Computed values

Formula  Space group  Functional  Remark  Result
Ni4GeSi  P4/mmm  LDA  doubtful  density of states within about 0.2 eV of the Fermi level 0.400 states/eV per atom
PbSnSeTe  P2₁/m, No. 11  evGW@r2SCAN  -  computed band gap 0.4 eV